When tetragonal Pt-Al compound Pt$_8$Al$_{21}$ (I4$_1$/a) is calculated with r2SCAN+SOC, the density of states within about 0.4 eV of the Fermi level is 0.193 states/eV per atom.
We ran rev-vdW-DF2 on a neutral arsenic-site vacancy ($\mathrm{V_{As}}$) (site 4 of 4) in monoclinic As$_8$Te$_3$ (C2/m) (33-atom supercell) (remark: doubtful: the average over energy may be far from the value at the Fermi level itself, and can even change the other way) and found that its density of states within about 0.4 eV of the Fermi level is 0.316 states/eV per atom.
We ran rVV10 on an indium substitutional on manganese ($\mathrm{In_{Mn}}$) in tetragonal manganese selenide (MnSe) (P4/nmm) (1 in every 16 substituted) and found that its density of states within about 0.4 eV of the Fermi level is 0.517 states/eV per atom, its spin polarisation near the Fermi level is -13.53 %, its net spin moment of the cell is 5.101 μB and its largest spin moment on one atom is 3.727 μB.
When I substituting for Te (site 3 of 4) in TaMo3S4Te4 (Pm) (1 in 8) is calculated with HSE06 hybrid DFT, the density of states within about 0.4 eV of the Fermi level is 0.176 states/eV per atom.
We ran r2SCAN+D3(BJ)-ATM on a zirconium substitutional on tantalum ($\mathrm{Zr_{Ta}}$) (6-fold site) in rhombohedral tantalum carbide (Ta$_3$C$_2$) (R$\bar{3}$m) (1 in every 21 substituted) and found that its density of states within about 0.4 eV of the Fermi level is 0.298 states/eV per atom.
When Sr2Ag3InGa4 (P-4m2) is calculated with r2SCAN meta-GGA, the density of states within about 0.4 eV of the Fermi level is 0.441 states/eV per atom.
When cubic vanadium nickel selenide (VNi$_3$Se$_4$) (P$\bar{4}$3m) is calculated with BEEF-vdW, the density of states within about 0.4 eV of the Fermi level is 0.864 states/eV per atom.
We ran r2SCAN meta-GGA on monoclinic Sc$_5$SiSe$_5$ (C2/m) and found that its density of states within about 0.4 eV of the Fermi level is 0.240 states/eV per atom.